Task: estimate the HSE06 ΔSCF on r²SCAN+rVV10 geometries result for a C atom (bonded to 2 C and N) of intact adsorbed aniline on clean β-Si3N4(10-10) surface (adsorbed at a surface density of 0.76 × 10¹⁴ per cm²) (remark: its lab check passed, but had no case like this; at best metastable, as a reacted form is lower; a bond of the surface opens; less sure, as electrons probably drifted into a level that the hole pulls down).
Answer: C 1s binding energy (referenced to the vacuum level of the adsorbate-free surface, calibrated to one measured line) 293.12 eV